Computed values

Formula	Space group	System	Method	Remark	Highest zone-center phonon frequency [cm⁻¹]
Au2B	P63/mmc	-	HSE06	without LO-TO splitting	400
YNiP	P63/mmc	-	HSE06	without LO-TO splitting	345
Sr2SeTe	R3m	-	PBEsol	without LO-TO splitting	163
Mn3Al2Nb	P4/mmm	-	PBEsol	without LO-TO splitting	338
HgBe2SSe2	Cmc21	-	PBEsol	without LO-TO splitting	541
Pb3Cd2S5	R-3m	-	PBEsol	without LO-TO splitting	247
GeN3Cl	P21/m	-	MACE-MPA-0 (machine-learned potential)	doubtful: it relaxed to a cell whose proportions differ from the given one's by over 8%; without LO-TO splitting	2187
PbSn2Si	I-42d	-	optB88-vdW	without LO-TO splitting	293
V4Nb2ZrHfGe4	I4mm	-	HSE06	without LO-TO splitting	330
C3BrN	P21/m	using the C3ClN cell parameters	rVV10	doubtful: it relaxed to a cell whose proportions differ from the given one's by over 8%; without LO-TO splitting	2239
Ag2MgSiS4	I-42m	using the MgAg2GeS4 cell parameters	PBEsol	without LO-TO splitting	480
AuBaP	I41md	-	PBEsol	without LO-TO splitting	281